* WTeO6 (Imma): r2SCAN+U E_form -1.60 eV/atom
* CsSc16Hf6Te36 (P2/m): r2SCAN+rVV10 V/N 33.3 Å³ per atom
* EuMn2AsN (Cmcm): GGA-PBEsol f-electron excitation energy to the unoccupied bands in the Hubbard-I approximation 0.0 eV
* KLaSiO4 (Pnma): r²SCAN calculated E_gap 5.15 eV
* Ba3AgCu2S3F3 (Pmmn), (302) surface plane: r²SCAN γ_surf 0.47 J/m^2
* NiRhAl2 (Fm-3m), (110) surface plane, no spin: r2SCAN+rVV10 γ_surf 1.91 J/m^2
* BiIn2S4 (Imma): r2SCAN+rVV10 V/N 25.6 Å³ per atom
* Na2Sc3Te4 (P-3m1): r2SCAN+rVV10 bulk modulus K 27 GPa